We ran harmonic transition-state theory on RPBE//rev-vdW-DF2 on the dissociation of (CH3)2NNH2* into N(CH3)2* and NH2* on Mo/N-terminated β-Mo2N(001) and found that its lg(k_fwd/s⁻¹) at 200 °C is 11.5, its lg(k_fwd/s⁻¹) at 300 °C is 11.8, its lg(k_fwd/s⁻¹) at 400 °C is 12.0, its log₁₀(k_−1/s⁻¹), reverse step, per site with θ = 1 for each reacting adsorbate, T = 300 °C is -4.7 and its log10 of the reaction probability per gas-surface collision at 300 °C is -2.2.

We ran scalar-relativistic r2SCAN on the isolated neutral He–Re diatomic system (for the lowest-energy unrestricted determinant found) and found that its net number of unpaired electrons at 2.4 Å is 5, its net number of unpaired electrons at 2.6 Å is 5, its net number of unpaired electrons at 2.8 Å is 5, its net number of unpaired electrons at 3 Å is 5 and its net number of unpaired electrons at 3.25 Å is 5.

When an O atom (neighbours Ga at 1.80 Å (which has 4 O), Zn at 1.91 Å (2 O), In at 2.12 Å (5 O); 3.22 Å from the defect) at an O vacancy (charge 0; the missing O was bonded to 2 In, 1 Ga and 1 Zn; nearest metals Ga at 1.6 Å, Zn at 1.7 Å, In at 2.5 Å, In at 3.2 Å and Ga at 3.8 Å) in low-density non-crystalline InGaZnO4 (mass density 5.24 g/cm³) is calculated with DFT (r2SCAN) (remark: not checked against measurements; a learned potential made the glass; with the core hole its sign may differ), the initial-state O 1s core-level shift (CLS) from the mean O binding energy in the defect-free film is -0.62 eV and the initial-state ΔBE(O 1s) vs. the same atom without the defect is -0.44 eV.

We ran HSE06 (relaxed in HSE06) on interstitial oxygen in amorphous indium gallium zinc oxide (In:Ga:Zn = 3:2:1) (at a site where it rests at charge 0 as a peroxide ion, with O bonded to In at 2.15 Å, Zn at 2.17 Å, In at 2.55 Å, and O bonded to Ga at 1.88 Å, Zn at 2.19 Å, Fermi level at the conduction band minimum, against ½O2) (remark: a learned potential made the glass; not checked against measurements, and a related check on crystals missed; one site in one model) and found that its E_form, charge state 0 is 0.81 eV, its E_form, charge state -1 is 0.34 eV and its E_form, charge state -2 is -0.88 eV.

We ran LAK on r2SCAN geometries on a Ga atom (bonded to 4 O; 3.25 Å from the defect) (the lower in coupling of 2 such) at interstitial H (charge -1; as a hydroxyl; nearest metals Zn at 2.2 Å, In at 2.5 Å, In at 2.7 Å, Ga at 3.3 Å and Ga at 3.3 Å) in amorphous In-Ga-Zn oxide (In:Ga:Zn = 3:1:2) (remark: such values missed their lab check; a learned potential made the glass; the structure isn't a minimum in HSE06; it may ionize in a larger cell; metals trap two of the electrons, and in HSE06 such forms are almost never as stable as charge +1; includes a lasting rearrangement of the glass) and found that its nuclear quadrupole coupling constant C_Q of ⁷¹Ga is -16.0 MHz.

When the band of the antisymmetric B-H stretch of BH2 bonded to Ge and Si (one mode per cell) at the reacting site after the step BH3(g) + H* → BH2* + H2(g) (at a surface Ge atom next to Si) on Si(001)-2x1 with a chemisorbed H layer (cell area 2.4 nm²) is calculated with DFT-PBEsol (remark: not checked against measurements; the product may have lower forms; rough, from few k-points), the IR band intensity per simulation cell (sum over both field directions parallel to the surface) is 53 km/mol.

We ran DFT (r2SCAN) on the (31-41)-twin boundary in A3-structured Zr (remark: r2SCAN puts another bulk phase lower; a lower structure may exist; may depend on the cell's size; the boundary is a wide layer) and found that its r_void,max (void center to nearest nucleus) is 2.27 Å.

We ran rev-vdW-DF2 on the AlH(CH3)2Cl* + TaCl4* → Al(CH3)2Cl* + TaHCl4* step on the (110) surface of Al3Ta with Al termination (remark: the barrier may be too low, as DFT didn't follow the whole path; a much lower path may exist) and found that its breaking Al-H bond distance at the TS is 1.92 Å, its r(H···Ta) of the newly forming bond in the transition structure is 2.56 Å, its magnitude of the TS imaginary frequency with the slab atoms held fixed is 167 cm⁻¹, its q_ads(TS), net Bader charge is -2.30 e and its change in forward activation energy on including zero-point energy is -0.03 eV.

We ran rev-vdW-DF2 on Pt(CH2CHCH2)2_ads + H_ads → Pt(CH2CHCH2)_ads + CH3CHCH2_ads over PtSi(011) with Si termination (cell axes b < a < c) (remark: the saddle is only one stage's, and another may be higher; DFT didn't follow the whole path) and found that its breaking Pt-C bond distance at the TS is 2.31 Å, its r(C···H) of the newly forming bond in the transition structure is 1.50 Å, its magnitude of the TS imaginary frequency with the slab atoms held fixed is 1314 cm⁻¹, its q_ads(TS), net Bader charge is -1.70 e and its change in forward activation energy on including zero-point energy is -0.11 eV.

When a vacuum-separated Hf0.5Zr0.5O2 (001) slab containing 5 cation planes and constructed from the non-centrosymmetric orthorhombic structure (space group Pca2_1) ([001] polar axis, Hf and Zr on alternating atomic planes, pristine surfaces identified by the unrelaxed slab's polarization) is calculated with r2SCAN on r2SCAN+rVV10 geometries (remark: not checked against measurements), the E(parent bulk) − E(monoclinic P21/c bulk) is 55.3 meV per cation.

When Lu3SnC in Pm-3m (r2SCAN structure) is calculated with DFT-PBEsol, the ρλ at constant λ is 20.6 ×10⁻¹⁶ Ω m².

When HCOOH* dissociation to HCOO* and H* on the Ru(0001) surface with 1.3 preadsorbed EtCp ligands per nm² (surface cell area 1.59 nm²) is calculated with harmonic transition-state theory on RPBE//rev-vdW-DF2 (remark: any barrier to entering the layer is left out), the log10 of the reactive uptake coefficient at 300 °C, excluding site blocking by the layer is -6.0.

When Al_i in cubic BN is calculated with r2SCAN with HSE06 band edges (remark: a lower state may be missing; the guest may have taken a host atom's site), the zero-phonon energy for hole capture at a centre of charge 0 is 3.60 eV, the structural relaxation energy after a defect of charge 0 captures a hole is 1.19 eV, the mean energy of the phonons coupled to hole capture by a centre of charge 0 is 109 meV, the Huang–Rhys factor S (lower bound, hole capture, q = 0) is 10.9, the classical hole capture barrier (q = 0) is 1.22 eV and the emission linewidth at 300 K for hole capture by the 0 charge state is 0.86 eV.

We ran TASK on amorphous ternary In-Ge-O oxide, In:Ge = 5:1 by atom count (remark: a learned potential made the glass; not checked against measurements) and found that its mean conduction-band effective mass is 0.261 m0.

We ran r2SCAN on r2SCAN+rVV10 geometries on a vacuum-separated ZrO2 (010) slab containing 4 cation planes and constructed from the non-centrosymmetric orthorhombic structure (space group Pca2_1) (polar axis along c, 2 H2O adsorbed on each surface per 27 Å² cell) (remark: the same calculation in r2SCAN+rVV10 missed its lab check; it may have no barrier to the lower form; only metastable) and found that its surface energy γ (mean of both faces, relative to the crystal and free H2O at 0 K) is -0.17 J m-2 and its mean H2O uptake energy per molecule, relative to the adsorbate-free film (negative if downhill) is -1.681 eV.

We ran DFT (LDA) on Hf0.5Zr0.5O2:Ba (Pca2₁, 9.38% cation-site substitution, 4.69% of O sites vacant for charge balance) (zero pressure, one Zr15Hf14Ba3O61 SQS) (remark: a more distorted form of the stress-free polar phase is lower) and found that its direction-averaged clamped-strain static permittivity is 29.1, its low-frequency dielectric constant along [100], the long axis, at constant strain is 23.1, its static dielectric constant along b at fixed strain is 24.7 and its polar-axis (c) static dielectric constant, strain-clamped is 39.3.

When gaseous MoBr2(CO) (name: dibromo(carbonyl)molybdenum) is calculated with ωB97M-V//ωB97X-D3(BJ), the E(triplet) − E(quintet) is 0.18 eV.

When N_O in rutile SnO2 in P42/mnm (charge +2, spin 1/2, about C1 symmetry, nucleus: Sn with 5 O at 2.02 to 2.06 Å and 1 N at 2.25 Å, 2.25 Å from the atom with the most spin) is calculated with PBEsol on HSE06 geometries (remark: this charge is never the stable one), the Voronoi atomic spin population ρ is -0.003 electrons.

We ran DFT (r2SCAN) on the [111] asymmetric tilt GB, 56.4°, (-5 9 -4)/(-18 7 11), in fcc Rh (remark: may depend on the cell's size) and found that its circumradius of the largest empty Delaunay sphere through the nuclei is 2.21 Å.

When HfCl3I⁻(g) → HfCl3(g) + I⁻(g) is calculated with ωB97M-V//ωB97X-D3(BJ) (remark: not checked against measurements), the dissociation energy at 0 K is 2.01 eV.

We ran DFT (r2SCAN) on a H_i-N_i pair in 4H-SiC (μ_tot(q = +1) = 1 μB, μ_tot(q = 0) = 0 μB) (remark: such barriers missed their lab check, and real ones can be far lower) and found that its classical electron trapping barrier from configuration-coordinate potential energy curves, defect charge +1 before capture is 2.00 eV, its non-radiative electron-capture barrier by Marcus theory, starting from charge state +1 is 1.99 eV, its classical hole trapping barrier from configuration-coordinate potential energy curves, defect charge 0 before capture is 0.01 eV and its Marcus-theory energy barrier to hole capture, initial charge 0 is 0.01 eV.

We ran PBEsol ΔSCF on r2SCAN+rVV10 geometries on an O atom (in CO2; bonded to C, and to Si of the surface) of reacted CO2 (inserted into a surface Ge-Si bond) on Si0.5Ge0.5(100) with Si–OH and Ge–H on every dimer, alternating sides along the dimer row (θ = 0.82 nm⁻²) (remark: one random arrangement of the alloy; other products may be lower) and found that its O 1s binding energy (referenced to the vacuum level of the adsorbate-free surface, calibrated to one measured line) is 536.65 eV.

We ran r2SCAN+rVV10 on single Sc atom on free-standing pristine h-BN monolayer (at the saddle point for penetration through the sheet) and found that its perpendicular distance from the mid-plane of the sheet is 0.09 Å, its electrons lost by Sc according to Bader charge analysis is 1.74 e, its Hirshfeld spin population of Sc, N↑ − N↓ is 0.05 μ_B, its total spin moment of the cell is 1 μ_B, its d_min(Sc–N) is 1.97 Å and its d_min(Sc–B) is 2.14 Å.

When an O atom (neighbours Zn at 2.03 Å (which has 4 O), In at 2.15 Å (5 O), In at 2.28 Å (5 O), In at 2.32 Å (5 O); 2.6 Å from the defect) at an O vacancy (charge +2; the missing O was bonded to 4 In and 1 Zn; nearest metals Zn at 2.2 Å, In at 2.5 Å, In at 2.6 Å, In at 2.7 Å and In at 2.8 Å) in indium zinc oxide (amorphous, 5 In per 1 Zn) is calculated with LAK on r2SCAN geometries (remark: such values missed their lab check; a learned potential made the glass), the oxygen-17 quadrupolar coupling C_Q is 1.34 MHz and the quadrupolar asymmetry parameter ηQ is 0.84.

We ran r2SCAN-D4//ωB97X-D3(BJ) on gaseous In(NH3)⁻ (triplet, in loosely held pieces, anion of: ammineindium) (remark: the singlet is spin-contaminated, so the true gap is probably about twice this) and found that its triplet-to-singlet electronic energy change is 0.10 eV.

We ran r2SCAN-D4//ωB97X-D3(BJ) on the reactant adduct in the vapor-phase protolysis step CuI + N2H4 → Cu(NH2NH) + HI (multiplicity: singlet) (remark: not checked against measurements) and found that its ΔH(298 K) relative to separated reactants is -166.4 kJ mol⁻¹.

When gaseous MoO2F2⁻ (doublet, anion of: difluorodioxomolybdenum) is calculated with ωB97X-D3(BJ), the centre-to-ligand Mo–O distance is 1.708 Å, the centre-to-ligand Mo–F distance is 1.939 Å, the F-Mo-F bond angle is 88 degrees, the F-Mo-O bond angle is 112 degrees and the O-Mo-O bond angle is 116 degrees.

We ran PBE0-D3(BJ)//ωB97X-D3(BJ) on SiCl2(C2H4)(g) dissociating to SiCl2(g) and C2H4(g) (remark: not checked against measurements) and found that its 0 K bond dissociation energy is 1.16 eV.

We ran RPBE//rev-vdW-DF2 on the reaction C2H6* → 2 CH3* on Al/Sc-terminated Al3Sc(111) and found that its transition-state energy referenced to the vapor-phase reactant is 2.76 eV.

When tetragonal SrSnP in P4/nmm (after r2SCAN structural relaxation) is calculated with hybrid DFT (HSE06) (remark: without dispersion, so weakly bound layers or chains may lie too far apart), the resistivity–mean free path product for transport along a, constant-λ approximation is 19.3 ×10⁻¹⁶ Ω m², the ρ₀λ product along c (constant mean free path approximation) is 100 ×10⁻¹⁶ Ω m² and the ρ·λ (constant-MFP model, with ρ taken as 3/Tr σ) is 26.4 ×10⁻¹⁶ Ω m².

We ran r2SCAN+rVV10 on P_i in wurtzite CdS in P63mc (remark: this charge state isn't settled) and found that its dNN(P–S) at q = +3 is 2.16 Å, its dNN(P–S) at q = +1 is 2.11 Å, its dNN(P–S) at q = 0 is 2.08 Å and its dNN(P–S) at q = -1 is 2.13 Å.

When O-bound H⁺ at the 180° DW on (010) in o-HfO2 (Pca2_1) (locally Pbca, tetragonal mode reversed, no shift of the polar layers, q = +1, 4-coordinate O site, defect at (0.25, 0.25, 0.25) in the nonpolar parent cell, 53 Å² of wall per defect) is calculated with r2SCAN+rVV10 (remark: not checked against measurements; the proton changes its anion as the wall passes; a lower form on the path isn't counted; uncorrected for its images' field, which can attract the wall), the binding energy between defect and domain wall, Eb > 0 for attraction is 0.241 eV.